Calculated properties

NbFeP(010) slab (Pnma), film 5.3 angstroms in thickness | LDA | N(E) within ~0.2 eV of EF: 1.085 states/eV per atom | DOS spin polarization near EF: -8.63 % | largest single-site spin moment (m_max): 0.803 μB
Ir3RhIn4 (I4/mmm), (100) surface, 11.4 Å film | PBEsol | WF: 4.83 eV
ScIn5CN5 (P1), distant pair | MACE-MPA-0 (machine-learned potential) | defect–defect interaction energy (negative if attractive): -0.685 eV
BaCa2Mg2Sn2 (R-3m) | PBEsol | softest optical mode frequency at q = 0 (negative if unstable): 66.52 cm-1
Mg8LaSb6 (R-3) | PBEsol | C33: 70.07 GPa | C44: 25.08 GPa | polycrystalline Poisson's ratio ν (Hill average): 0.307 | polycrystalline longitudinal sound velocity: 4.025 km s⁻¹ | vt (polycrystal): 2.123 km s⁻¹ | Debye characteristic temperature from elastic data: 235.8 K
La3Bi2Se, (10-10) slab, about 12 Å thick, orientation given in the ordered crystal's axes, with molybdenum in place of the outermost bismuth | PBEsol | N(E) within ~0.2 eV of EF: 0.814 states/eV per atom | DOS spin polarization near EF: -10.78 % | largest single-site spin moment (m_max): 0.586 μB
Ca6NbO8 (I4/mmm), neutral O vacancy (6-fold site), 30-atom cell | PBEsol | N(E) within ~0.4 eV of EF: 0.373 states/eV per atom
Fe5Co2Pt2Ni(110) slab (P4mm), film 7.6 angstroms in thickness | r²SCAN+rVV10 | WF: 4.92 eV
K2CuVS4(100) slab (Fddd), film 4.0 angstroms in thickness | HSEsol (remark: doubtful: it includes the strain energy of another functional's geometry) | γ_surf: 0.81 J m-2
Yb2CdS4 (I41/amd), bismuth at the cadmium position (Bi_{Cd}), 1 of 4 replaced | r²SCAN (remark: doubtful) | substitution energy E_sub: 0.27 eV
CdIn2SnO6 (R3), neutral vacancy on the oxygen sublattice (V_{O}) (site 1 of 2), 30-atom supercell | r²SCAN | mean radial displacement of the defect's first coordination shell (positive outward): -0.045 Å | maximum atomic displacement in the host lattice: 0.219 Å
Ti5GaSb2 (I4/mcm), neutral vacancy on the antimony sublattice (V_{Sb}), 32-atom supercell | r²SCAN | N(E) within ~0.4 eV of EF: 0.882 states/eV per atom
Y2Nb2C3 (C2/m), (110) surface, 9.7 Å film | WC (remark: doubtful: it includes the strain energy of another functional's geometry) | γ_surf: 2.24 J m-2
antiperovskite Sc3InN, palladium at the indium position (Pd_{In}), 25% Pd doping | r²SCAN+rVV10 | N(E) within ~0.4 eV of EF: 0.449 states/eV per atom
La2Pd3AlSi4 (P-4m2), neutral hydrogen interstitial (H_{i}), 40-atom supercell | HISS | N(E) within ~0.4 eV of EF: 0.245 states/eV per atom
CsCl-type H4NF | HSE06 | lattice parameter along the a axis: 3.280 Å | ρ_calc: 1.743 g cm⁻³ | mean nearest-neighbour distance: 1.163 Å | mean F–neighbor distance (4 nearest neighbors): 1.806 Å [observed: H4NF (solid, P63mc): density = 1.009 g/cm³ (298 K, hexagonal)]
Pt5Cu4(100) slab (I4/mmm), film 16.1 angstroms in thickness | MS-B86bl | WF: 4.73 eV
AuAg2Sn (I-4m2) | HSE12s | N(E) within ~0.4 eV of EF: 0.206 states/eV per atom
Mg3S2Se (Cm) | HSE06 | heat of formation: -1.50 eV/atom
FeCoGaSi(110) slab (F-43m), film 3.9 angstroms in thickness | r²SCAN | calculated electronic band gap: 0.00 eV
MgLaSn (P63/mmc), neutral vacancy on the lanthanum sublattice (V_{La}) (site 1 of 2), 36 atoms per supercell, pure elements as reference | PET-MAD-S 1.6 (machine-learned potential) | ΔEf: 2.97 eV
La2PdCu(010) slab (Amm2), film 3.9 angstroms in thickness | vdW-DF2 (remark: doubtful: it includes the strain energy of another functional's geometry) | γ_surf: 0.76 J m-2
L12 Mn3Sb(111) slab, film 4.3 angstroms in thickness | HSE06 | magnetic moment per atom: 3.22 μB/atom
Sr3Sc4O9 (R3), La substituting for Sc (site 2 of 4), 1 in 8 | PBEsol | substitution energy E_sub: 0.94 eV